First-principles data

- Pd3RhCa4 (P4/mmm): SG4 electronic density of states near the Fermi level (within about 0.4 eV) 0.402 states/eV per atom
- NiCu4Al2 (R3m), (11-20) surface, 6.6 Å film: DFT (PBEsol) specific surface energy 1.6 J/m2
- Pt6Mg2B (P4/mmm), point defect Pt_Mg^×, 36-atom cell, from the pure elements: DFT (r2SCAN) defect formation enthalpy ΔHf 3.2 eV
- Al9CaSr2 (R-3m), point defect Ba_Sr, 1 in 8: DFT (r2SCAN) energy of substitution 0.3 eV
- 1T-NbSe2 (P-3m1): DFT (r2SCAN) electronic density of states near the Fermi level (within about 0.4 eV) 0.525 states/eV per atom
- Rh3IrCr12 (Fm-3): DFT (PBEsol) electronic density of states near the Fermi level (within about 0.4 eV) 1.401 states/eV per atom, excess enthalpy over a mechanical mixture of Pm-3n Cr3Ir and Pm-3n Cr3Rh -0.593 meV per atom
- Ca2Au2MgZn3Ga2 (C2): DFT (r2SCAN) volume per atom 20 Å³ per atom
- MgScRh4 (F-43m): DFT (LDA) electronic density of states near the Fermi level (within about 0.4 eV) 0.891 states/eV per atom
- CuPd14Mn (P4/mmm), point defect Zn_Pd (site 4 of 5), 1 in 28: r2SCAN+rVV10 electronic density of states near the Fermi level (within about 0.4 eV) 1.100 states/eV per atom, spin polarisation near the Fermi level -8.10 %, highest spin magnetic moment among all atomic sites 4.204 μB
- (100) Bi2Pd4Ca surface (P4_2/mnm), 4.0 Å film: DFT (r2SCAN) electronic density of states near the Fermi level (within about 0.2 eV) 0.761 states/eV per atom
- CoAl2 (Fm-3m): DFT (r2SCAN) cell length a 5.607 Å, D_calc 4.253 g/cm³, mean distance to the closest neighbouring atom 2.428 Å, mean interatomic distance between aluminum and its 4 nearest neighbouring atoms 2.428 Å
- AuSn4Sb3 (Pmn21): rMS-RPBEl electronic density of states near the Fermi level (within about 0.4 eV) 0.207 states/eV per atom
- (010) TlCs2As surface (P2_1/m), 9.9 Å film: DFT (r2SCAN) electron affinity 1.7 eV
- NiPt2Ti3Si3 (Imm2), point defect Ti_Pt^×, 36-atom cell: LC-ωPBE calculated widest band gap in the vicinity of the Fermi level 0.885 eV, calculated energy separation between the highest filled and lowest empty states 0.885 eV, total magnetization of the cell 4 μB, highest spin magnetic moment among all atomic sites 1.352 μB
- InAl5N3P3 (P3m1), Sb substituting for P (next to 3 Al and 1 In), 1 in 12: DFT (PBEsol) energy of substitution 1.9 eV
- LiH3O2 (C2/m), neutral H vacancy (site 2 of 2), 48-atom cell, from the pure elements: r2SCAN+D3(BJ) defect formation enthalpy ΔHf 3.1 eV
- AlMnSi (I4mm): HSE06+SOC calculated min. direct gap 2.311 eV
- (100) AgBGeO4 surface (I-4), 4.9 Å film: hybrid DFT (HSE06) ionization energy 6.5 eV
- In2CuMnS4 (I-42m), neutral S vacancy, 32-atom cell: HISS total magnetization of the cell 18 μB, highest spin magnetic moment among all atomic sites 4.488 μB
- Ba2Zn3In4Ga (C222), Ag substituting for In (site 2 of 3), 1 in 12: DFT (LDA) electronic density of states near the Fermi level (within about 0.4 eV) 0.415 states/eV per atom
- AuSbTe2 (Cmmm), point defect Bi_Te, 1 in 16: DFT (r2SCAN) cell length a 5.986 Å, lattice constant b 8.485 Å, c-axis lattice parameter 4.287 Å, average distance from the dopant site to its 6 nearest neighbors 3.032 Å, ΔV/V (per-atom volumes) 0.580 %
- Pd2La2Ca (P4/mbm): r2SCAN+SOC electronic density of states near the Fermi level (within about 0.2 eV) 0.830 states/eV per atom
- Al2In4N3P3 (Cm), point defect S_P (next to 2 Al and 2 In), 1 in 9: optPBE-vdW electronic density of states near the Fermi level (within about 0.4 eV) 0.081 states/eV per atom
- Ga2InP3 (Pmn2_1), point defect In_Ga^× (site 2 of 2), 24-atom cell, from the pure elements: DFT (r2SCAN) defect formation enthalpy ΔHf 0.4 eV